Relaxed structures from a DFT study of Si on Hf's site near the interface of monoclinic HfO2(001) on amorphous SiO2

They can include metastable forms and reference structures, such as a clean host or a free molecule. Learned potentials proposed many of the starting structures, and made any amorphous part.

A periodic cell (Hf49O178Si40, charge -1, net moment 1 μB), relaxed in r2SCAN:
267
Lattice="11.4649 0 0 0.1224 11.5557 0 0 0 26.6217" pbc="T T T"
O 0.522 4.1 0.044
O 2.868 8.668 0.043
O 10.493 1.848 0.093
O 7.936 8.859 0.103
O 3.449 11.343 0.068
O 1.161 6.746 0.185
O 6.157 4.188 0.291
O 2.766 2.321 0.489
O 9.642 5.317 0.527
O 0.58 9.327 0.496
O 7.448 0.28 0.603
O 5.457 7.053 0.711
Hf 5.671 11.431 0.702
Hf 3.549 6.814 0.936
Hf 9.989 9.039 0.975
Hf 0.774 2.262 1.223
Hf 7.759 4.511 1.244
Hf 9.115 0.811 1.398
Hf 4.733 3.22 1.386
Hf 2.405 10.12 1.521
Hf 0.132 5.608 1.584
O 3.631 4.934 1.737
Hf 6.823 7.996 1.673
O 1.191 0.342 1.753
O 8.317 2.711 1.802
O 5.881 9.751 1.878
O 10.631 7.379 1.993
O 5.477 1.469 2.345
O 10.126 10.712 2.375
O 0.919 3.801 2.538
O 7.752 6.185 2.46
O 3.288 8.389 2.502
O 10.819 1.776 2.737
O 8.613 8.688 2.718
O 3.873 10.996 2.737
O 6.3 4.036 2.817
O 1.692 6.303 2.786
O 3.546 2.879 3.211
O 10.341 5.149 3.237
O 1.251 9.769 3.247
O 8.137 0.58 3.27
O 5.868 7.589 3.465
Hf 0.222 0.034 3.643
Hf 7.158 2.326 3.703
Hf 2.632 4.655 3.694
Hf 9.493 6.998 3.722
Hf 4.836 9.374 3.723
Hf 3.984 1.083 4.015
Hf 1.765 7.96 4.102
Hf 8.662 10.325 4.092
Hf 10.879 3.391 4.177
Hf 6.327 5.71 4.19
O 1.95 0.801 4.395
O 8.877 3.064 4.506
O 4.338 5.384 4.486
O 6.652 10.032 4.461
O 11.221 7.594 4.555
O 5.866 1.34 5.01
O 10.546 10.588 5.015
O 1.345 3.665 5.098
O 8.249 5.951 5.118
O 3.61 8.291 5.056
O 11.171 1.499 5.326
O 4.374 10.744 5.324
O 6.633 3.801 5.381
O 2.065 6.121 5.363
O 8.949 8.42 5.384
O 3.605 2.076 5.89
O 1.363 8.99 5.923
O 8.275 11.345 5.896
O 10.529 4.393 5.985
O 5.991 6.622 6.031
Hf 1.608 1.752 6.289
Hf 10.86 8.639 6.346
Hf 6.279 10.979 6.304
Hf 8.51 4.105 6.358
Hf 3.923 6.383 6.4
Hf 9.9 0.457 6.674
Hf 5.318 2.796 6.723
Hf 3.137 9.658 6.697
Hf 0.861 5.106 6.806
Hf 7.684 7.4 6.824
O 2.121 11.457 7.049
O 8.983 2.273 7.122
O 6.765 9.189 7.147
O 4.492 4.59 7.177
O 11.327 6.876 7.23
O 4.17 8.073 7.506
O 6.222 1.091 7.637
O 10.876 10.32 7.602
O 1.64 3.332 7.715
O 8.622 5.718 7.803
O 0.074 1.314 7.941
O 2.496 5.839 7.931
O 4.762 10.579 7.898
O 7.061 3.676 8.001
O 9.383 8.218 8.058
O 8.796 0.114 8.468
O 4.271 2.474 8.528
O 2.014 9.306 8.561
O 11.233 4.772 8.683
O 6.609 7.049 8.697
Hf 7.901 1.918 8.894
Hf 1.041 11.177 8.865
Hf 3.33 4.282 8.994
Hf 5.529 8.799 8.961
Hf 10.29 6.539 9.057
Hf 4.703 0.627 9.258
Hf 9.309 9.903 9.302
Hf 0.174 2.907 9.373
Hf 7.109 5.244 9.46
O 2.688 0.26 9.654
O 7.36 9.497 9.723
Si 2.144 8.245 9.802
O 9.638 2.435 9.872
O 5.131 4.908 9.896
O 0.762 7.34 9.875
O 3.767 7.981 10.075
O 6.597 0.857 10.219
O 11.178 10.168 10.154
O 2.003 3.121 10.299
O 8.986 5.351 10.4
O 0.442 0.985 10.527
O 7.325 3.296 10.541
O 5.075 10.361 10.455
O 2.923 5.383 10.787
O 9.8 7.762 10.77
O 4.317 1.654 11.062
O 8.92 10.962 11.094
O 1.927 9.112 11.208
O 11.252 3.852 11.285
Hf 2.325 1.158 11.512
Hf 9.209 3.621 11.583
O 6.731 6.092 11.567
Hf 7.038 10.328 11.589
Hf 4.7 5.758 11.74
Hf 6.142 2.143 11.774
Hf 11.499 8.235 11.835
Hf 10.705 11.529 11.786
Hf 3.925 9.456 11.864
Hf 1.573 4.496 12.059
Hf 8.422 6.953 12.431
O 3.151 11.171 12.402
O 1.46 6.865 12.524
O 7.761 8.756 12.454
O 5.022 3.813 12.575
O 10.901 9.845 12.729
O 9.635 1.612 12.8
O 7.191 0.618 12.866
O 2.547 2.809 12.87
O 3.986 7.618 12.884
O 7.614 3.035 13.042
O 0.693 0.604 13.093
O 9.392 4.908 13.113
O 5.491 10.384 13.114
O 10.502 7.061 13.317
O 3.254 5.337 13.378
O 4.802 1.519 13.612
Si 8.236 1.654 13.629
Si 3.997 2.996 13.575
Si 2.695 6.846 13.562
O 0.518 4.773 13.718
Si 10.614 5.535 13.995
O 1.569 9.789 14.232
Si 5.164 11.518 14.228
O 8.049 6.84 14.41
Si 0.823 11.266 14.426
O 2.309 7.406 15.039
O 3.845 3.39 15.092
O 3.946 10.945 15.09
O 10.796 11.017 15.066
O 8.19 1.63 15.259
O 6.135 0.181 15.396
Si 1.588 8.779 15.513
O 8.946 9.09 15.539
O 10.386 5.301 15.591
O 1.545 0.404 15.652
Si 8.228 7.635 15.778
O 11.506 8.61 15.936
Si 10.339 9.754 15.985
Si 6.883 1.336 16.221
Si 2.895 11.1 16.283
O 5.992 2.694 16.434
O 6.77 7.836 16.427
Si 4.599 3.537 16.494
O 4.767 5.126 16.738
O 2.397 9.591 16.676
O 9.052 6.901 17.005
Si 10.255 5.83 17.105
O 3.403 0.313 17.548
O 10.22 10.307 17.487
O 3.544 2.97 17.57
O 0.173 6.534 17.578
O 7.208 0.752 17.698
O 4.568 7.681 17.652
Si 6.074 8.302 17.784
Si 4.216 6.111 17.907
O 6.292 9.891 17.873
O 2.64 5.947 18.135
O 10.005 4.688 18.273
Si 3.069 1.669 18.378
O 1.489 1.692 18.689
Si 7.029 11.061 18.715
Si 1.224 6.343 18.78
Si 10.062 10.564 19.056
O 5.022 5.62 19.222
O 6.655 7.691 19.185
O 10.733 0.359 19.447
O 8.465 10.656 19.371
O 1.368 7.705 19.622
O 3.955 1.686 19.712
Si 10.72 4.377 19.725
O 0.67 5.169 19.747
Si 0.38 1.453 19.851
O 10.766 9.361 19.89
O 5.957 11.369 19.885
O 11.018 2.822 20.011
Si 6.157 6.416 20.044
O 7.412 5.459 20.329
O 1.832 10.123 20.445
Si 0.746 8.908 20.478
Si 4.824 0.767 20.703
O 9.818 4.862 20.982
O 1.191 0.993 21.199
O 5.84 1.715 21.514
O 5.456 6.814 21.46
Si 8.338 5.022 21.58
Si 2.203 11.229 21.589
O 3.812 11.525 21.582
O 5.221 4.196 21.973
O 0.55 8.472 22.03
O 7.75 3.599 22.158
Si 6.246 3.005 22.376
Si 5.024 5.701 22.556
O 8.288 6.204 22.71
O 1.706 10.599 23.017
O 3.529 5.834 23.084
Si 0.725 9.327 23.393
O 5.988 5.838 23.847
O 6.058 2.489 23.905
O 10.749 9.817 23.912
Si 7.375 6.619 24.008
O 10.12 0.708 24.313
O 1.689 4.696 24.346
O 7.089 8.181 24.26
O 11.228 2.992 24.407
Si 3.2 5.193 24.549
O 8.262 10.422 24.482
O 3.526 1.451 24.573
O 1.302 8.394 24.574
O 10.685 5.505 24.747
Si 9.793 10.772 24.785
Si 4.8 2.451 24.901
O 4.131 3.911 24.911
Si 0.316 4.369 25.059
Si 11.087 1.614 25.196
O 8.127 6.04 25.325
Si 7.256 9.435 25.3
O 1.122 1.062 25.634
O 3.436 6.247 25.687
O 5.928 10.225 25.717
Si 9.677 6.231 25.779
Si 2.749 1.111 25.963
O 10.131 7.742 25.989
Si 1.366 8.228 26.177
O 5.209 1.857 26.367
O 9.971 10.772 26.397

A periodic cell (Hf49O178Si40), relaxed in r2SCAN:
267
Lattice="11.4649 0 0 0.1224 11.5557 0 0 0 26.6217" pbc="T T T"
O 0.543 4.088 0.049
O 10.502 1.842 0.105
O 2.895 8.649 0.057
O 7.952 8.855 0.106
O 3.457 11.328 0.08
O 1.186 6.742 0.207
O 6.156 4.161 0.3
O 2.787 2.304 0.507
O 9.661 5.307 0.538
O 0.603 9.322 0.483
O 7.458 0.275 0.601
O 5.476 7.02 0.734
Hf 5.687 11.417 0.672
Hf 3.565 6.788 0.936
Hf 10.014 9.027 0.975
Hf 0.792 2.244 1.22
Hf 7.769 4.497 1.232
Hf 9.126 0.8 1.393
Hf 4.732 3.195 1.382
Hf 2.416 10.097 1.524
Hf 0.147 5.589 1.583
Hf 6.839 7.996 1.662
O 1.211 0.328 1.785
O 8.331 2.703 1.81
O 3.624 4.907 1.753
O 5.869 9.739 1.874
O 10.677 7.38 2.032
O 5.479 1.454 2.358
O 10.133 10.707 2.396
O 0.925 3.779 2.543
O 7.764 6.172 2.451
O 3.292 8.365 2.526
O 10.83 1.753 2.75
O 8.629 8.674 2.71
O 6.313 4.023 2.821
O 1.686 6.267 2.832
O 3.859 10.973 2.773
O 3.544 2.851 3.237
O 10.331 5.113 3.22
O 1.22 9.721 3.222
O 8.138 0.574 3.266
O 5.902 7.59 3.477
Hf 0.232 0.006 3.647
Hf 7.149 2.304 3.699
Hf 2.643 4.628 3.705
Hf 9.509 6.975 3.713
Hf 4.853 9.361 3.721
Hf 3.989 1.057 4.033
Hf 1.769 7.945 4.102
Hf 8.659 10.32 4.08
Hf 10.866 3.359 4.151
Hf 6.35 5.696 4.153
O 6.662 10.049 4.448
O 1.952 0.743 4.451
O 8.867 3.039 4.531
O 4.352 5.404 4.457
O 11.24 7.477 4.648
O 5.861 1.339 5.029
O 10.562 10.541 5.037
O 1.313 3.623 5.099
O 8.249 5.939 5.106
O 3.629 8.25 5.081
O 8.964 8.421 5.345
O 4.394 10.712 5.342
O 11.169 1.473 5.356
O 6.603 3.804 5.402
O 2.098 6.06 5.439
O 1.376 9.047 5.844
O 3.596 2.036 5.926
O 10.513 4.461 5.948
O 8.298 11.347 5.896
O 6.002 6.591 6.021
Hf 1.614 1.678 6.326
Hf 10.85 8.739 6.279
Hf 6.299 10.968 6.319
Hf 8.471 4.079 6.364
Hf 3.998 6.403 6.357
Hf 9.899 0.458 6.727
Hf 0.806 4.996 6.736
Hf 3.177 9.623 6.707
Hf 5.297 2.786 6.752
Hf 7.707 7.387 6.8
O 6.803 9.171 7.11
O 2.159 11.381 7.117
O 9.018 2.287 7.165
O 4.295 4.588 7.175
O 0.22 7.076 7.406
O 6.208 1.081 7.646
O 4.201 8.032 7.572
O 10.888 10.314 7.626
O 1.663 3.392 7.685
O 8.636 5.675 7.765
O 4.78 10.536 7.919
O 0.152 1.269 7.98
O 7.022 3.654 8.002
O 9.433 8.162 7.976
O 2.402 6.125 8.121
O 1.893 8.966 8.425
O 8.796 0.089 8.492
Si 1.437 7.409 8.55
O 4.277 2.465 8.567
O 11.191 4.76 8.6
O 6.708 7.034 8.666
Hf 7.902 1.897 8.93
Hf 1.086 11.065 8.935
Hf 5.587 8.768 8.999
Hf 3.337 4.241 9.066
Hf 10.112 6.48 9.131
Hf 4.711 0.589 9.305
Hf 9.314 9.835 9.34
Hf 0.156 2.903 9.391
Hf 7.074 5.222 9.501
O 2.717 0.145 9.705
O 7.368 9.483 9.737
O 9.648 2.416 9.889
O 5.12 4.905 9.861
O 0.548 7.128 9.873
O 6.59 0.853 10.239
O 11.19 10.089 10.169
O 2.006 3.104 10.271
O 8.99 5.329 10.402
O 0.459 0.927 10.527
O 5.119 10.296 10.499
O 7.349 3.282 10.554
O 4.66 7.781 10.558
O 2.906 5.412 10.739
O 9.702 7.857 10.695
O 4.312 1.636 11.06
O 8.931 10.972 11.084
O 11.267 3.849 11.271
O 1.963 9.16 11.262
O 6.762 6.065 11.528
Hf 2.324 1.157 11.56
Hf 9.223 3.592 11.639
Hf 4.675 6.025 11.631
Hf 7.029 10.431 11.613
Hf 0.176 8.309 11.713
Hf 6.12 2.195 11.817
Hf 10.712 11.517 11.818
Hf 3.776 9.45 11.861
Hf 1.592 4.547 12.072
Hf 8.427 7.02 12.42
O 7.607 8.766 12.387
O 5.022 3.827 12.533
O 1.473 6.884 12.511
O 3.185 11.236 12.485
O 10.89 9.827 12.71
O 9.642 1.636 12.81
O 7.216 0.653 12.865
O 2.552 2.849 12.858
O 3.944 7.763 13.048
O 0.694 0.619 13.107
O 7.625 3.057 13.07
O 9.387 4.926 13.105
O 5.507 10.44 13.102
O 10.497 7.08 13.194
O 3.286 5.415 13.319
O 4.801 1.558 13.627
Si 4.014 3.057 13.561
Si 2.672 6.891 13.6
Si 8.244 1.675 13.66
O 0.511 4.808 13.695
Si 10.614 5.6 13.957
Si 5.137 11.536 14.23
O 1.548 9.805 14.257
O 8.081 6.925 14.389
Si 0.826 11.288 14.452
O 10.777 11.063 15.048
O 3.85 3.472 15.071
O 2.2 7.381 15.076
O 3.944 10.936 15.11
O 8.191 1.639 15.282
O 6.126 0.205 15.385
Si 1.537 8.787 15.536
O 10.403 5.401 15.557
O 8.9 9.17 15.557
O 1.548 0.415 15.676
Si 8.221 7.693 15.781
O 11.448 8.656 15.944
Si 10.305 9.82 15.992
Si 6.866 1.347 16.23
Si 2.892 11.089 16.303
O 5.978 2.706 16.427
O 6.753 7.84 16.419
Si 4.587 3.554 16.49
O 2.368 9.586 16.692
O 4.776 5.131 16.777
O 9.055 6.959 16.996
Si 10.264 5.893 17.086
O 3.517 2.953 17.532
O 10.214 10.39 17.488
O 3.402 0.294 17.57
O 0.175 6.594 17.578
O 7.187 0.763 17.706
O 4.559 7.693 17.659
Si 6.066 8.31 17.783
Si 4.207 6.125 17.927
O 6.29 9.897 17.869
O 2.63 5.96 18.13
O 10.014 4.732 18.238
Si 3.063 1.665 18.374
O 1.486 1.674 18.697
Si 7.016 11.067 18.719
Si 1.224 6.378 18.778
Si 10.05 10.592 19.067
O 6.653 7.698 19.184
O 4.991 5.649 19.261
O 8.452 10.665 19.378
O 10.712 0.378 19.496
O 1.384 7.734 19.628
O 3.96 1.71 19.702
Si 10.719 4.404 19.694
O 0.661 5.206 19.74
Si 0.372 1.472 19.86
O 10.761 9.371 19.872
O 5.939 11.367 19.887
O 11.022 2.852 19.978
Si 6.152 6.434 20.054
O 7.399 5.463 20.333
Si 0.74 8.932 20.472
O 1.813 10.158 20.452
Si 4.815 0.779 20.695
O 9.812 4.872 20.956
O 1.179 1.027 21.221
O 5.838 1.717 21.512
O 5.48 6.83 21.488
Si 8.34 5.017 21.566
Si 2.191 11.259 21.596
O 3.799 11.554 21.585
O 5.231 4.199 21.985
O 0.545 8.492 22.028
O 7.759 3.593 22.151
Si 6.255 3.002 22.368
Si 5.041 5.705 22.563
O 8.303 6.183 22.718
O 1.705 10.616 23.03
O 3.544 5.832 23.096
Si 0.743 9.328 23.395
O 6.071 2.48 23.902
O 5.996 5.83 23.867
Si 7.391 6.598 24.009
O 10.773 9.796 23.957
O 10.138 0.696 24.326
O 7.119 8.164 24.264
O 11.237 2.985 24.415
O 1.707 4.681 24.352
Si 3.219 5.177 24.549
O 8.281 10.419 24.494
O 3.535 1.436 24.578
O 1.334 8.384 24.571
O 10.707 5.501 24.758
Si 9.811 10.762 24.799
Si 4.814 2.435 24.892
O 4.141 3.893 24.929
Si 0.333 4.36 25.06
Si 11.098 1.61 25.203
O 8.138 6.024 25.339
Si 7.278 9.419 25.292
O 1.133 1.069 25.669
O 3.451 6.223 25.7
O 5.944 10.203 25.712
Si 9.689 6.215 25.785
Si 2.767 1.099 25.969
O 10.146 7.722 26.018
Si 1.393 8.216 26.171
O 5.218 1.834 26.365
O 9.978 10.77 26.42

A periodic cell (Hf49O178Si40), relaxed in r2SCAN:
267
Lattice="11.4649 0 0 0.1224 11.5557 0 0 0 26.6217" pbc="T T T"
O 2.891 8.669 0.042
O 10.497 1.849 0.106
O 0.535 4.098 0.052
O 7.948 8.863 0.109
O 3.455 11.345 0.081
O 1.194 6.748 0.225
O 6.149 4.18 0.309
O 2.779 2.32 0.507
O 9.647 5.31 0.538
O 0.596 9.323 0.496
O 7.455 0.287 0.601
O 5.487 7.04 0.709
Hf 5.683 11.43 0.676
Hf 3.578 6.808 0.919
Hf 10.005 9.033 0.977
Hf 0.783 2.253 1.225
Hf 7.761 4.506 1.244
Hf 9.122 0.805 1.398
Hf 4.72 3.215 1.389
Hf 2.41 10.111 1.519
Hf 0.138 5.597 1.591
Hf 6.835 8.007 1.669
O 1.202 0.34 1.782
O 8.32 2.709 1.817
O 3.619 4.936 1.757
O 5.869 9.752 1.877
O 10.648 7.375 2.014
O 5.468 1.466 2.36
O 10.129 10.71 2.394
O 0.915 3.787 2.548
O 7.753 6.181 2.465
O 3.28 8.373 2.5
O 8.62 8.683 2.723
O 10.818 1.762 2.754
O 6.302 4.032 2.83
O 3.853 10.985 2.769
O 1.658 6.27 2.862
O 3.532 2.869 3.231
O 10.327 5.127 3.24
O 1.234 9.749 3.238
O 8.129 0.574 3.27
O 5.877 7.592 3.469
Hf 0.222 0.019 3.656
Hf 7.149 2.312 3.699
Hf 2.625 4.638 3.723
Hf 9.497 6.986 3.719
Hf 4.84 9.372 3.719
Hf 3.976 1.072 4.028
Hf 1.751 7.962 4.093
Hf 8.666 10.324 4.093
Hf 10.863 3.367 4.162
Hf 6.335 5.707 4.168
O 1.944 0.77 4.454
O 8.856 3.054 4.536
O 4.335 5.407 4.479
O 6.655 10.04 4.464
O 11.223 7.553 4.587
O 5.854 1.348 5.031
O 3.599 8.277 5.042
O 10.546 10.575 5.036
O 1.305 3.645 5.105
O 8.245 5.942 5.128
O 4.387 10.741 5.336
O 11.165 1.493 5.359
O 6.597 3.813 5.407
O 8.949 8.414 5.381
O 2.08 6.084 5.477
O 3.592 2.071 5.915
O 1.355 9.017 5.888
O 8.284 11.358 5.902
O 10.507 4.414 5.984
O 5.996 6.605 6.027
Hf 1.602 1.738 6.323
Hf 10.855 8.646 6.344
Hf 6.291 10.992 6.305
Hf 8.471 4.092 6.373
Hf 3.97 6.415 6.368
Hf 9.912 0.445 6.71
Hf 5.294 2.804 6.734
Hf 3.125 9.663 6.673
Hf 0.752 5.089 6.783
Hf 7.705 7.386 6.817
O 6.774 9.184 7.137
O 2.156 11.434 7.115
O 8.998 2.281 7.161
O 4.305 4.595 7.189
O 11.34 6.887 7.257
O 4.222 8.108 7.454
O 6.204 1.11 7.646
O 10.893 10.307 7.625
O 1.669 3.437 7.716
O 8.608 5.701 7.817
O 4.788 10.581 7.925
O 0.142 1.284 7.974
O 7.019 3.672 8.007
O 9.369 8.204 8.034
O 2.54 6.237 8.217
O 8.779 0.095 8.476
O 2.029 9.096 8.49
O 4.247 2.456 8.554
O 11.211 4.749 8.685
O 6.582 7.033 8.682
Hf 7.896 1.902 8.907
Hf 5.544 8.812 8.899
Hf 1.095 11.036 8.928
Hf 3.314 4.245 9.047
Hf 10.286 6.543 9.08
Si 2.302 7.609 9.233
Hf 4.69 0.627 9.29
Hf 9.292 9.865 9.32
Hf 0.163 2.874 9.39
Hf 7.1 5.247 9.48
O 2.732 0.127 9.744
O 7.344 9.46 9.74
O 9.637 2.422 9.884
O 5.117 4.852 9.9
O 0.788 7.253 9.869
O 3.767 7.859 10.046
O 6.563 0.82 10.236
O 11.149 10.118 10.165
O 2.004 3.07 10.293
O 8.968 5.371 10.437
O 0.456 0.921 10.521
O 7.326 3.276 10.548
O 5.11 10.142 10.527
O 9.796 7.818 10.705
O 2.898 5.345 10.794
O 4.309 1.651 11.07
O 8.902 10.987 11.079
O 11.259 3.819 11.303
O 1.853 9.299 11.324
Hf 2.297 1.162 11.548
O 6.677 6.148 11.518
Hf 9.21 3.604 11.613
Hf 7.033 10.383 11.613
Hf 4.682 5.736 11.738
Hf 0.139 8.309 11.738
Hf 6.135 2.144 11.801
Hf 10.692 11.505 11.806
Hf 3.694 9.513 11.851
Hf 1.549 4.506 12.105
Hf 8.456 6.983 12.395
O 7.67 8.744 12.383
O 1.478 6.887 12.51
O 3.217 11.281 12.528
O 5.01 3.813 12.578
O 10.835 9.829 12.73
O 9.636 1.631 12.805
O 4.003 7.669 12.819
O 7.213 0.637 12.864
O 2.545 2.824 12.883
O 0.689 0.616 13.086
O 7.606 3.047 13.055
O 9.381 4.904 13.118
O 5.511 10.403 13.106
O 10.494 7.062 13.225
O 3.276 5.381 13.373
Si 2.72 6.895 13.535
O 4.821 1.534 13.631
Si 3.999 2.99 13.598
Si 8.242 1.672 13.651
O 0.506 4.807 13.732
Si 10.595 5.58 13.983
O 1.581 9.827 14.226
Si 5.158 11.504 14.234
O 8.07 6.888 14.368
Si 0.845 11.302 14.44
O 2.35 7.457 15.011
O 3.836 3.417 15.099
O 3.974 10.909 15.128
O 10.822 11.047 15.078
O 8.196 1.644 15.273
O 6.147 0.193 15.383
Si 1.589 8.804 15.5
O 8.945 9.127 15.508
O 1.59 0.448 15.638
O 10.379 5.361 15.577
Si 8.225 7.672 15.752
O 11.5 8.607 15.88
Si 10.347 9.766 15.969
Si 6.878 1.343 16.228
Si 2.907 11.111 16.3
O 5.988 2.701 16.425
O 6.761 7.863 16.389
Si 4.599 3.55 16.504
O 4.774 5.137 16.743
O 2.358 9.617 16.687
O 9.039 6.942 16.986
Si 10.244 5.872 17.1
O 10.237 10.282 17.483
O 3.415 0.321 17.563
O 3.546 2.978 17.576
O 0.157 6.577 17.582
O 4.568 7.692 17.636
O 7.198 0.76 17.703
Si 6.076 8.308 17.764
Si 4.208 6.126 17.903
O 6.293 9.895 17.87
O 2.629 5.968 18.106
O 9.995 4.715 18.252
Si 3.076 1.679 18.392
O 1.496 1.694 18.695
Si 7.027 11.062 18.717
Si 1.219 6.356 18.772
Si 10.067 10.557 19.05
O 4.998 5.638 19.228
O 6.662 7.68 19.157
O 10.738 0.353 19.432
O 8.469 10.655 19.358
O 1.371 7.702 19.637
O 3.965 1.699 19.722
Si 10.715 4.38 19.7
O 0.67 5.164 19.72
Si 0.374 1.454 19.845
O 10.764 9.357 19.896
O 5.957 11.368 19.889
O 11.005 2.823 19.981
Si 6.156 6.42 20.032
O 7.404 5.453 20.321
Si 0.743 8.906 20.485
O 1.827 10.123 20.453
Si 4.825 0.765 20.708
O 9.818 4.864 20.962
O 1.177 0.995 21.202
O 5.841 1.704 21.531
O 5.472 6.819 21.459
Si 8.341 5.016 21.565
Si 2.196 11.233 21.591
O 3.805 11.531 21.584
O 5.232 4.194 21.975
O 0.546 8.472 22.039
O 7.759 3.593 22.151
Si 6.256 3.001 22.374
Si 5.037 5.702 22.547
O 8.297 6.191 22.706
O 1.705 10.602 23.026
O 3.54 5.828 23.079
Si 0.735 9.321 23.401
O 5.993 5.841 23.848
O 6.07 2.495 23.912
O 10.765 9.805 23.947
Si 7.388 6.608 24
O 10.134 0.703 24.326
O 7.115 8.173 24.262
O 11.236 2.992 24.417
O 1.703 4.693 24.354
Si 3.215 5.19 24.541
O 8.276 10.426 24.494
O 3.533 1.452 24.581
O 1.315 8.379 24.579
O 10.702 5.507 24.76
Si 9.807 10.769 24.798
Si 4.81 2.452 24.9
O 4.139 3.909 24.929
Si 0.33 4.367 25.064
Si 11.094 1.617 25.205
O 8.135 6.03 25.326
Si 7.273 9.427 25.294
O 1.129 1.075 25.666
O 3.449 6.249 25.68
O 5.941 10.213 25.715
Si 9.682 6.22 25.785
Si 2.762 1.114 25.97
O 10.142 7.728 26.013
Si 1.388 8.221 26.18
O 5.213 1.852 26.372
O 9.977 10.774 26.417
